Calculated properties

When a self-supporting film (orientation (0001), thickness 1.31 nm) of tantalum disilicide (TaSi₂) (P6₂22) (6 atomic layers) is calculated with DFT (r2SCAN) (remark: this method missed its lab check on elements' work functions), the work function Φ is 4.18 eV.
When an extra P atom in amorphous TaC (relaxed from the largest voids, mean over sites) is calculated with DFT (r2SCAN) (remark: a learned potential made the glass), the QB(P) at the TS of the lowest-Ea hop is -0.32 e, the P Bader volume in the transition state for the lowest-barrier migration hop is 16.6 Å^3, the magnetic moment of P at the saddle point of the jump with the lowest migration barrier is 0 μB and the nearest-neighbor distance of P at the saddle point of the lowest-barrier hop is 2.01 Å.
We ran transition-state theory on r2SCAN+rVV10 on the etch step (*O)3Si(OH) + HF(g) + H2O(g) → (*O)2SiF(OH) + *OH + H2O(g) (HF breaking the Si-O back bond, with H2O as the proton's relay) on amorphous SiO2 with 2.1 OSiMe3 and 2.1 OH per nm² (at the Si that starts bonded to O at 1.60, O at 1.61, O at 1.62 and O at 1.65 Å, whose 1.61 Å bond breaks, 1.45 nm² cell) (remark: this method missed its lab check on barriers; a higher saddle may lie on the way; a lower path may exist; one patch of a glass that a learned potential made; one site of one small amorphous model; the products lie above the transition state) and found that its log10 of the forward rate constant (s⁻¹) at 25 °C, starting from the adsorbed reactant is -12.1, its log10 of the forward rate constant (s⁻¹) at 250 °C, starting from the adsorbed reactant is -1.2 and its log10 of the forward rate constant (s⁻¹) at 600 °C, starting from the adsorbed reactant is 4.7.
We ran r2SCAN+rVV10 on tetragonal P42/nmc Hf₀.₅Zr₀.₅O₂ with Al and V substituting 9.38% and 9.38% of the cations, respectively (stress-free, one quasi-random Hf13Zr13Al3V3O64 cell) (remark: this method missed its lab check; the tetragonal cell is distorted, and is tetragonal only on average) and found that its ΔE relative to the polar Pca2_1 phase is -48.5 meV per formula unit.
We ran DFT (r2SCAN) on cadmium sulfide (CdS) (P6₃mc) (wurtzite structure, in tension along [0001], other stresses relaxed) and found that its ε_trans (⊥ load, ⊥ [21̄1̄0]) at ε_axial = +15% is -3.6 %, its ε_trans (⊥ load, ⊥ [21̄1̄0]) at ε_axial = +16.9% is -3.6 %, its ε_trans (⊥ load, ⊥ [21̄1̄0]) at ε_axial = +17.5% is -3.5 %, its ε_trans (⊥ load, ⊥ [21̄1̄0]) at ε_axial = +18.1% is -3.5 %, its ε_trans (⊥ load, ⊥ [21̄1̄0]) at ε_axial = +18.8% is -3.3 % and its ε_trans (⊥ load, ⊥ [21̄1̄0]) at ε_axial = +20% is -2.8 %.
We ran HSE06 ΔSCF on r2SCAN+rVV10 geometries on a Co atom (bonded to 4 C and Co, and to N and Si of the surface) of intact adsorbed dicobalt hexacarbonyl tert-butylacetylene on clean β-Si₃N₄(0001) surface (coverage 0.67 per nm²) (remark: not checked against measurements; the surface is metastable, as it has a lower form; partly dissociated, with a bond stretched by over 18%; at best metastable, as a reacted form is lower; a bond of the surface opens; less sure for a transition metal in a compound) and found that its core-level Co 2p3/2 binding-energy shift (relative to Co bonded to 5 C and Co in gaseous CCTBA) is -1.07 eV.
When the Cu solute atom at the (111) surface of rhodium (Rh) (Fm3̄m) (unreconstructed, with the B step (close-packed, with a triangular microfacet), on the vicinal (332) surface with terraces 12.3 Å wide, one Cu per 8.0 Å of step, with Cu in place of a top-layer Rh atom at the step's foot) is calculated with DFT (PBEsol) (remark: converged only to about 0.04 eV), the work-function shift Δφ with respect to the clean surface is 0.06 eV.
We ran PBEsol on HSE06 geometries on a defect pair of a Te-on-As substitution and a Ga vacancy (Te_As–V_Ga) in zinc-blende gallium arsenide (F4̄3m) (charge 0, spin 1, about C3v symmetry, nucleus: Ga with 4 As at 2.45 to 2.48 Å, 2.46 Å from the atom with the most spin, mean of 6 alike) (remark: the ground state is unsure; probably depends on the cell's size; the isotropic part lacks core polarization) and found that its gallium-69 contact hyperfine constant is 0.17 MHz and its b(⁶⁹Ga) (axial hf term, A∥ = a + 2b) is 3.21 MHz.
When an ordered monolayer of the sulfonic acid C8H18O3S (R-SO3H → RSO3* + H*, R = octyl, H* on a surface anion) on uncovered (101̄0) surface of hexagonal wurtzite-type ZnO (3.98 molecules per nm², 2 per cell) is calculated with rev-vdW-DF2 (remark: this kind of calculation missed its lab check), the adlayer thickness from the outermost atom of the uncoated surface to that of the adsorbates, disregarding hydrogen is 10.4 Å.
We ran r2SCAN+rVV10 on Co substituting for Sc at the coincidence interface of Al3Sc(111) with two sheets of graphene (substituting on the most compressed Sc site, one solute atom per 0.87 nm², matched at 3:16 surface cells, rotated by 30°, graphene strained by 1.8% and 1.8%) (remark: not checked against measurements; an idealized interface, with no sites tried inside the graphene) and found that its segregation energy E_seg (zero: solute substituting in bulk Al₃Sc, negative: bound) is -0.54 eV.
When the gas-phase reaction Hf(MeCp)2(CH3)2 + SiH3OSiOSiH3 → Hf(Si(CH3)(OSiH3)2)(MeCp)2(CH3) (second reactant: a molecular model of a twofold Si, which is a silylene; surface modeled: silica) is calculated with ωB97X-D3(BJ), the ΔS of reaction at 1 bar and 298 K is -189.1 J/(mol K) and the vibrational zero-point term in ΔrH is 8.8 kJ mol⁻¹.
When the protolytic elimination of HCl from Rh(OH)₂Cl + H₂O to form Rh(OH)₃ in the gas phase is calculated with CCSD(T)//ωB97X-D3(BJ) (remark: the same calculation in ωB97M-V missed its lab check on transition metals' reaction enthalpies), the enthalpy change from reactants to products at 298 K is 50.2 kJ mol⁻¹.
When amorphous Ir₄₅Ta₅₅ with one Ta atom replaced by Na (mean over sites) is calculated with DFT (r2SCAN) (remark: a learned potential made the glass), the Bader effective charge of Na, positive for electron loss is 0.72 e, the volume assigned to sodium by Bader partitioning of the charge density is 6.3 Å^3, the local moment on the Na atom is 0 μB and the distance between Na and the closest atom is 2.62 Å.
When an In atom (with a share of the trapped electrons; neighbours O at 2.09, 2.22, 2.26, 2.45 and 2.47 Å; nearest metal Zn at 2.65 Å; 5.4 Å from the defect) at an O vacancy holding one H (charge -1; as H on metal; the missing O was bonded to 1 Ga and 3 Zn; nearest metals Ga at 1.8 Å, Zn at 1.9 Å, Zn at 2.5 Å, Zn at 2.9 Å and Zn at 3.3 Å) in amorphous InGaZnO_x (In/Ga/Zn molar ratio 2/1/3) is calculated with HSE06 on r2SCAN geometries (remark: such values missed their lab check, which had only other elements; a learned potential made the glass; it may ionize in a larger cell; metals trap two of the electrons, and in HSE06 such forms are almost never as stable as charge +1), the ¹¹⁵In quadrupolar coupling constant C_Q is -410 MHz and the asymmetry parameter of the nuclear quadrupole interaction is 0.85.
When the aqueous cleavage of the Zn-O bond of Zn(OH)(H2O)2-OZn(OH)(H2O)2 (a cluster model of an oxide of In, Ga, Zn or Sn, such as IGZO or ITO) by Cl⁻ (3 further explicit waters, etchant at 1 mol/L, a path on which the metal first binds the new group) is calculated with r2SCAN-D4/SMD//B3LYP-D4 (remark: this method missed its lab check; the change with temperature is unreliable; the metal has fewer neighbors than in many solids, so may react far more easily than its film; the metal may hold too few waters; ωB97M-V's barriers on metals are below measured ones; forms with a further bridge, which can be much lower, were left out), the log10 of the Eyring rate constant per bond (s⁻¹) at 80 °C and 1 M etchant is 6.6.
When an ordered monolayer of the alkyne C12H5F17 (R-C≡CH → RCC* + ½ H2, R = 1H,1H,2H,2H-perfluorodecyl) on bare Al(111) (3.63 molecules per nm², 1 per cell) is calculated with optB88-vdW on rev-vdW-DF2 geometries (remark: this kind of calculation missed its lab check; such changes were mostly too negative; noisy by about 0.05 eV; a thicker slab binds a little more weakly), the work function change upon coating is 0.54 eV.
When a bilayer of ZrSSe (Se-Zr-S from the bottom) on ZrSSe (S-Zr-Se from the bottom) in AbC BcA stacking (sites lettered from the bottom, anions in capitals) is calculated with DFT-LDA (remark: not checked against measurements), the energy difference ΔE from the AbC AbC configuration is 53.32 meV per unit cell, the spacing of the atomic planes bounding the van der Waals gap is 3.042 Å, the in-plane rigid-layer mode frequency is 9.4 cm^-1 and the interlayer breathing mode of rigid layers is 35.7 cm^-1.
When a defect pair of a C-on-N substitution and a C-on-N substitution (C_N–C_N) in cubic boron nitride (charge -1, spin 1/2, about C2v symmetry, nucleus: B with 2 N at 1.55 Å and 2 C at 1.62 Å, 1.62 Å from the atom with the most spin) is calculated with hybrid DFT (HSE06) (remark: in a test radical the isotropic part was over 25% off the all-electron value), the isotropic ¹¹B hyperfine coupling constant is -22.8 MHz and the A_dip(¹¹B) (A∥ = A_iso + 2A_dip) is 16.0 MHz.
We ran r2SCAN+rVV10 on the band of the N-H stretch of NH bonded to three Hf (one mode per cell) at the reacting site after the step N-H* + HfCl4 → N-HfCl3* + HCl on aminated monoclinic HfO2(001), with 3.8 bridging NH2 and 3.8 bridging OH per nm² (1.1 nm² cell) (remark: such values missed their lab check in r2SCAN+rVV10; the product may have lower forms) and found that its harmonic normal-mode frequency is 3502 cm^-1, its anharmonic wavenumber ν̃_anh (Morse approximation) is 3344 cm^-1 and its harmonic vibrational frequency upon H-to-D isotopic substitution is 2559 cm^-1.
We ran rev-vdW-DF2//r2SCAN+rVV10 on the reaction O-H* + Ta(NtBu)(NEt2)3 → O-Ta(NtBu)(NEt2)2* + HNEt2 (first ligand exchange) on amorphous Ta₂O₅ surface bearing 4.7 OH groups per nm² (1.27 nm² cell) (remark: not checked against measurements; one patch of a glass that a learned potential made) and found that its precursor-state adsorption energy before reaction (negative = bound) is -1.43 eV, its net reaction energy including product desorption, from separated reactants to separated products is -1.71 eV, its energy of the separated products relative to the separated reactants, at the best site found is -1.83 eV, its reaction energy ΔE, separated reactants → adsorbed products (before desorption) is -2.35 eV and its desorption energy E_des (gaseous product) is 0.64 eV.
When a wurtzite AlN(0001) film sandwiched between Ti-terminated TiN(111) electrodes under short-circuit conditions (8 cation planes thick, rock-salt TiN strained to fit the film, abrupt single-domain model, with 2/3 N added for each outermost cation at its top interface) is calculated with r2SCAN+rVV10 (remark: not checked against measurements; an electrode reconstructed), the difference in average electron barrier height of the two interfaces (polarization up minus down) is -0.30 eV, the ΔE (Pup state minus P_down state) is -3.34 J/m2 and the first-order estimate of the voltage applied to the top electrode for equal stability of both polarities is 1.23 V.
We ran TASK on the V_O + 2H defect close to the GeO₂/Ge(001) interface (0.4 Å into the amorphous GeO2 from interface 1) (remark: one site in one model; a metastable level in HSE06; the same calculation in HSE06 missed its lab check) and found that its energy of the +2/+1 charge transition level above the valence-band maximum of germanium is 0.30 eV.
When a threefold-coordinated Ge with two Si and one Ge neighbours and an unpaired dangling bond, near SiO₂ on relaxed Si₀.₅Ge₀.₅(001) (0.9 Å into the Si0.5Ge0.5 from interface 1, total charge 0, reaction: Ge-H + H2O → Ge-OH + H2) is calculated with r2SCAN + harmonic transition-state theory (remark: one path at one site in one model; only H's modes are counted; no tunnelling; not checked against measurements), the hydrogen-to-deuterium isotope effect on the forward reaction rate at 125 °C is 5.5, the hydrogen-to-deuterium isotope effect on the forward reaction rate at 400 °C is 2.9, the kH/kD for the reverse reaction at 125 °C is 3.2 and the kH/kD for the reverse reaction at 400 °C is 2.4.
We ran hybrid DFT (HSE06) on gallium interstitial close to the amorphous Al₂O₃/amorphous InGaZn₄O₇ interface (4.7 Å into the amorphous Al2O3 from interface 1, bonded to 5 O at charge +3, bonded to 1 Al + 2 O at charge +1, Fermi level at the VBM of amorphous InGaZn4O7, against α-Ga) (remark: one site in one model; a hybrid's energy for a metal is a doubtful reference; not checked against measurements) and found that its formation energy of the defect with charge q = +1 is -1.62 eV.